First-principles data

Calculations on Pt5PdGe2Si (space group #38) (+3% uniaxial strain along [010]) with r2SCAN yield a mean atomic volume of 15.2 Å3/atom. With PW91, we obtain for Ga4Al2P3Sb3 (space group #115) (-2.4% uniaxial strain along [110]) (remark: doubtful: the gap is so narrow that the bands may be inverted) an effective mass of electrons of 0.05 m_0. Calculations on a sheet of SnIn2Te4 (on the lattice of SnSc2Te4) with LDA yield an electronic density of states near the Fermi level (within about 0.2 eV) of 0.271 states/eV per atom. With LDA, we obtain for WMoS2Se2 (space group #6) (-3% biaxial strain in the (001) plane) a hole effective mass mh* harmonically averaged over directions of 0.961 m_0.